{"compound": "magnesium metavanadate", "space_group": "C2/m", "system": "arsenic substituting for oxygen (2-fold site), site fraction 1/36", "method": "PBEsol", "remark": "doubtful: this method may have relaxed the cell to another structure than the given one", "a [Å]": 9.990, "cell length c [Å]": 7.007, "⟨dNN⟩ at the dopant site [Å]": 2.280, "ΔV/V (per-atom volumes) [%]": 1.484}
{"compound": "TiPSe4", "space_group": "P2/m", "method": "r2SCAN+D3(BJ)", "a [Å]": 6.025, "cell length b [Å]": 3.439, "cell length c [Å]": 6.334, "mass density [g/cm³]": 4.995, "⟨dNN⟩ [Å]": 2.499, "average distance d_avg from P to the 6 nearest atoms [Å]": 2.489}
{"compound": "Hf2TiGeO8", "space_group": "Pmmm", "system": "In substituting for Ti, 1 in 4", "method": "r2SCAN", "a [Å]": 3.097, "cell length b [Å]": 6.601, "cell length c [Å]": 6.697, "average distance from the dopant site to its 6 nearest neighbors [Å]": 2.134, "ΔV/V (per-atom volumes) [%]": 1.717}
{"compound": "famatinite In0.25Ga0.75As", "system": "germanium substituting for gallium (site 2 of 2), site fraction 1/12", "method": "r2SCAN", "a [Å]": 5.811, "cell length c [Å]": 11.54, "average distance from the dopant site to its 4 nearest neighbors [Å]": 2.489, "ΔV/V (per-atom volumes) [%]": 1.163}